silicon disulfide (space group P4₂/nmc, no. 137) / r2SCAN / magnetic moment 0.0 μB per atom
Sr₅Mn₂O₉ (space group C2/m, no. 12) / r2SCAN+U / magnetic moment 0.0 μB per atom
rhombohedral perovskite BiAlO₃ / r2SCAN+rVV10 / magnetic moment 0.0 μB per atom
NiAlAsSe (space group Pca2₁, no. 29) / r2SCAN+rVV10 / magnetic moment 0.0 μB per atom